Simulation summary

## amorphous InGaZnO4 of low density (5.53 g/cm³), O atom (bonded to 2 In and 1 Zn; 3.87 Å from the defect) at an O vacancy (charge +2; the missing O was bonded to 2 In and 1 Zn; nearest metals Zn at 2.8 Å, In at 2.9 Å, Zn at 3.2 Å, In at 3.3 Å and Ga at 3.6 Å)
HSE06 on r2SCAN geometries results
remark: such values missed their lab check; a learned potential made the glass
C_Q (e²qQ/h) of ¹⁷O: -3.78 MHz